{"formula": "Zr(NMe2)4 adsorbed on bare amorphous InGaZnO4", "case": "coverage 0.86 × 10¹⁴ cm⁻², molecular state", "xc": "RPBE-D3//r2SCAN+rVV10", "remark": "not checked against measurements; partly dissociated, with a bond stretched by over 18%; one small patch, and a learned potential made the glass", "adsorption energy (negative if bound) [eV]": -3.42}
{"formula": "amorphous In-Ga-Zn-O (In:Ga:Zn = 1:1:2)", "case": "O atom (of a hydroxyl; neighbours In at 2.17 Å (which has 5 O), Zn at 2.26 Å (6 O), In at 2.27 Å (5 O); H at 0.971 Å; 0.97 Å from the defect) at interstitial H (charge +1; as a hydroxyl; nearest metals In at 2.5 Å, In at 2.6 Å, Zn at 2.7 Å, In at 2.8 Å and Zn at 2.8 Å)", "xc": "r2SCAN", "remark": "not checked against measurements; a learned potential made the glass; without the cell's charged background, about 0.2 eV higher per unit of positive charge; with the core hole its sign may differ", "initial-state O 1s binding-energy shift (relative to its element's mean in the defect-free film) [eV]": 0.76, "initial-state O 1s binding-energy shift (relative to the same atom without the defect) [eV]": 1.41}
{"formula": "Ru(0001) (clean surface)", "case": "(cyclopentadienyl)tris(dimethylamido)hafnium adsorbed on a full inhibitor layer of CF3COOH (bound by CF3COOH → C2O2F3* + ½ H2; 6.3 per nm²), simulation cell cross-section 1.57 nm²", "xc": "transition-state theory on optB88-vdW//r2SCAN+rVV10", "remark": "not checked against measurements; the adsorbed precursor is ionized, so this holds only at about one per cell; with estimated vibrations", "Arrhenius activation energy of molecular desorption (250 °C) [eV]": 0.98, "log10 of the rate constant of molecular desorption in s⁻¹ (150 °C)": 7.4, "log10 of the rate constant of molecular desorption in s⁻¹ (250 °C)": 9.6, "log10 of the rate constant of molecular desorption in s⁻¹ (350 °C)": 11.1}
{"formula": "dissociative electron capture by gaseous GeH3(SiH3) to give GeH2(SiH3)⁻ and atomic hydrogen", "xc": "ωB97M-V//ωB97X-D3(BJ)", "remark": "not checked against measurements", "thermochemical threshold energy at 0 K [eV]": 1.44}
{"formula": "Zr5SiSb3", "sg": "P63/mcm", "case": "r2SCAN lattice parameters and atomic positions", "xc": "LAK + Boltzmann transport with a constant mean free path", "remark": "not checked against measurements", "transverse orbital magnetoresistance Δρ/ρ (averaged over three axes, with field times mean free path at 100 T nm) [%]": 4.7, "transverse orbital magnetoresistance Δρ/ρ (averaged over three axes, with field times mean free path at 1000 T nm) [%]": 87, "longitudinal orbital magnetoresistance Δρ/ρ (averaged over three axes, with field times mean free path at 100 T nm) [%]": 2.5, "longitudinal orbital magnetoresistance Δρ/ρ (averaged over three axes, with field times mean free path at 1000 T nm) [%]": 36}
{"formula": "amorphous In-Ga-Zn oxide (In:Ga:Zn = 4:2:3)", "case": "O atom (bonded to 3 In; 3.22 Å from the defect) at interstitial H (charge -1; as H on metal; nearest metals In at 1.9 Å, In at 1.9 Å, Zn at 3.5 Å, Zn at 3.5 Å and In at 3.6 Å)", "xc": "HSE06 on r2SCAN geometries", "remark": "such values missed their lab check; a learned potential made the glass; usually not the lowest form at this charge; includes a lasting rearrangement of the glass", "quadrupole coupling C_Q of ¹⁷O [MHz]": 5.66}
{"formula": "amorphous In-Zn oxide (In:Zn = 1:3)", "case": "O atom (bonded to 2 In and 2 Zn; 3.73 Å from the defect) at an O vacancy holding two H (charge +2; as one H on metal and a hydroxyl; the missing O was bonded to 1 In and 3 Zn; nearest metals Zn at 1.9 Å, Zn at 1.9 Å, In at 2.4 Å, Zn at 2.5 Å and Zn at 3.0 Å)", "xc": "r2SCAN", "remark": "not checked against measurements; a learned potential made the glass; without the cell's charged background, about 0.2 eV higher per unit of positive charge; with the core hole its sign may differ", "initial-state O 1s binding-energy shift (relative to its element's mean in the defect-free film) [eV]": 0.26, "initial-state O 1s binding-energy shift (relative to the same atom without the defect) [eV]": 0.20}
{"formula": "gaseous CoCl2(NH3)⁺", "case": "quintet, cation of: amminedichlorocobalt", "xc": "ωB97X-D3(BJ)", "Hirshfeld charge on the Co atom [e]": 0.56, "Hirshfeld charge on each Cl atom [e]": 0.01, "Hirshfeld charge on the ammine ligand [e]": 0.42, "Hirshfeld spin population on the Co atom": 2.94, "Hirshfeld spin population on each Cl atom": 0.47, "Hirshfeld spin population on the ammine ligand": 0.11}
{"formula": "α-alumina", "sg": "R-3c", "case": "W at the Al position, charge q = 0, 2S = 3, n_def = 1×10²⁰ cm⁻³, direction-averaged", "xc": "r2SCAN + T-matrix and Boltzmann transport", "remark": "this method missed its lab check; leaves out scattering by the defect's spin or reorientation; may not be converged in the phonon mesh", "lattice thermal conductivity at 300 K (free paths limited by boundaries to 20 nm) [W/(m K)]": 10.7, "lattice thermal conductivity at 300 K (free paths limited by boundaries to 100 nm) [W/(m K)]": 15.7, "lattice thermal conductivity at 300 K (free paths limited by boundaries to 1000 nm) [W/(m K)]": 21.4}
{"formula": "copper dialuminide", "sg": "I4/mcm", "case": "Cr at the Al position", "xc": "r2SCAN + defect scattering theory", "remark": "not checked against measurements; the functionals differ widely", "residual resistivity in the dilute limit (averaged over directions) [μΩ cm per at.%]": 7.89, "residual resistivity in the dilute limit (along a) [μΩ cm per at.%]": 8.37, "residual resistivity in the dilute limit (along c) [μΩ cm per at.%]": 6.92}
{"formula": "gas-phase reaction Hf(CH3O)3Cp + cyclo[CH2SiH2CH2SiH2] → Hf(CH2SiH2CH2SiH2(cyclo[CHCHCHCHCH]))(CH3O)3", "case": "second reactant: a molecular model of a carbosilane ring of two Si; surface modeled: a low-k organosilicate", "xc": "r2SCAN-D4//ωB97X-D3(BJ)", "remark": "not checked against measurements", "reaction enthalpy at 298 K [kJ/mol]": 34.4}
{"formula": "slab model of the monoclinic HfO2 (011) surface (P21/c, free-standing, 3 cation layers)", "case": "adsorbate-free", "xc": "r2SCAN+rVV10", "remark": "not checked against measurements", "surface stress along the cell's 5.09 Å edge (positive if tensile) [N/m]": -0.48, "surface stress perpendicular to the cell's 5.09 Å edge (positive if tensile) [N/m]": 4.42, "magnitude of the shear surface stress along the cell's 5.09 Å edge [N/m]": 0.45}
{"formula": "the gas-phase dissociation GaCl3(C2H4) → GaCl3 + C2H4", "xc": "ωB97M-V//ωB97X-D3(BJ)", "remark": "not checked against measurements", "bond dissociation energy at 0 K [eV]": 0.46}
{"formula": "Si(100)-(2×1), with one OH and one H on each dimer, and every OH on the same side of the row versus amorphous HfO2 with 6.7 OH per nm²", "case": "initial uptake of MoO2Cl2 after the inhibitor butanethiol (100 Pa; a layer with a one-molecule gap in each cell wherever it stays), precursor at 10 Pa", "xc": "transition-state theory on HSE06-D3(BJ)//r2SCAN+rVV10 (no better than guessing on published processes)", "remark": "r2SCAN+rVV10 missed its lab check on sticking probabilities; first steps on ideal surfaces, not a film's selectivity; one patch of a glass that a learned potential made; this approach missed its lab check on selectivity", "log10 of the uptake rate on hydroxylated Si over that on HfO2 (250 °C)": -2.2, "log10 of the uptake rate on hydroxylated Si over that on HfO2 (400 °C)": -2.7}
{"formula": "bare W(100)", "case": "one impact of a neutral 8 eV He atom, incident along the normal, on a line that passes 1.18 Å from W at the top and 1.37 Å from W 1.5 Å below the top, slab at 0 K, at the moment of the greatest force on the projectile", "xc": "PBEsol on r2SCAN geometries", "remark": "not checked against measurements; one trajectory, not a mean", "potential energy (relative to the slab at rest and the projectile far away) [eV]": 6.19}
{"formula": "Zn2SiO4 (amorphous)", "case": "reaction Si-O + H2O → Si-OH + H-O of one molecule with one Si-O bond, at one 1.65 Å bond picked as typical, with the attacked Si bonded to 4 O, and the leaving O to 1 Si and 2 Zn at angles of 117° and 134° to the bond, in the product", "xc": "r2SCAN+rVV10", "remark": "a learned potential made the glass; other bonds change too", "distance from the attacked Si to the leaving O [Å]": 3.58, "distance from the attacked Si to the molecule's O [Å]": 1.64, "distance from the molecule's O to the transferred H [Å]": 2.59, "distance from the leaving O to the transferred H [Å]": 0.98}
{"formula": "gaseous RuCl3(NH2)⁻", "case": "quartet, anion of: amidotrichlororuthenium", "xc": "ωB97X-D3(BJ)", "remark": "a ground state's spin is unsure", "zero-point energy [eV]": 0.776, "lowest harmonic wavenumber [cm-1]": 55, "highest harmonic wavenumber [cm-1]": 3705}
{"formula": "4H-silicon carbide", "case": "P–vacancy complex (P_{C}–V_{C}), global-minimum configuration found for each charge state", "xc": "HSE06", "remark": "not checked against measurements", "change in formation energy at a hydrostatic volume change of -1.5% (charge +2, Fermi level at the valence band top) [meV]": 212, "change in formation energy at a hydrostatic volume change of +1.5% (charge +2, Fermi level at the valence band top) [meV]": -217, "change in formation energy at -2% biaxial strain in the (001) plane (charge +2, Fermi level at the valence band top) [meV]": 522, "change in formation energy at +2% biaxial strain in the (001) plane (charge +2, Fermi level at the valence band top) [meV]": -293, "change in formation energy at -1% strain under uniaxial stress along [100] in the most favourable orientation (charge +2, Fermi level at the valence band top) [meV]": 116, "change in formation energy at +1% strain under uniaxial stress along [100] in the most favourable orientation (charge +2, Fermi level at the valence band top) [meV]": -85}
{"formula": "Al monovacancy on the mixed Al–Sc termination of L1_2-ordered Al3Sc(211)", "case": "bulk-truncated surface, most stable termination", "xc": "r2SCAN", "remark": "not checked against measurements; uses lower magnetic states in which it wasn't relaxed", "Vineyard attempt frequency (along [01-1]) [THz]": 100, "magnitude of the saddle's imaginary frequency (along [01-1]) [THz]": 2.5}
{"formula": "the gas-phase dissociative electron attachment e⁻ + GaMeBr → GaBr⁻ + CH3", "xc": "B2GP-PLYP-D3(BJ)//ωB97X-D3(BJ)", "remark": "not checked against measurements", "thermochemical threshold energy at 0 K [eV]": 0.56}
{"formula": "O vacancy plus added NH near the interface between amorphous Al2O3 and the amorphous In3GaZn2O8 beneath it", "case": "depth in a-Al2O3 = 0.4 Å, relative to interface 1", "xc": "HSE06", "remark": "one site in one model; a lower structure may be missing; not checked against measurements", "passivation reaction energy (negative if exothermic) exchanging atoms with N2 molecules and H2 molecules (Fermi level at mid-gap of amorphous In3GaZn2O8) [eV]": 2.99, "passivation reaction energy (negative if exothermic) from NH3, releasing H2 (Fermi level at mid-gap of amorphous In3GaZn2O8) [eV]": 4.10}
{"formula": "the gas-phase dissociative electron attachment e⁻ + RhCp(CO)(CNMe) → Rh(CO)(CNMe) + Cp⁻", "case": "CNMe: methyl isocyanide", "xc": "PBE0-D3(BJ)//ωB97X-D3(BJ)", "remark": "not checked against measurements", "thermochemical threshold energy at 0 K [eV]": 1.77}
{"formula": "gas-phase dissociation Ru(EtCp)Me(CO)2 → Ru(EtCp)(CO)2 + CH3", "xc": "PBE0-D3(BJ)//ωB97X-D3(BJ)", "remark": "not checked against measurements", "bond dissociation energy at 0 K [eV]": 2.27}
{"formula": "NiCl2 (10-14) surface", "case": "ligand transfer Cl* + CF3COOH → CF3COO* + HCl, which hands CF3COO to a top Ni atom (originally bonded to 5 Cl), 1.44 nm^2 surface supercell", "xc": "rev-vdW-DF2//r2SCAN+rVV10", "remark": "r2SCAN+rVV10 missed its lab check on barriers; a lower path may exist", "activation barrier (from the adsorbed state) [eV]": 1.04, "transition-state energy (relative to the separated reactants) [eV]": 0.25, "reverse barrier (from the adsorbed products) [eV]": 0.05, "overall barrier (largest rise from any state to a later one, desorption included) [eV]": 1.40}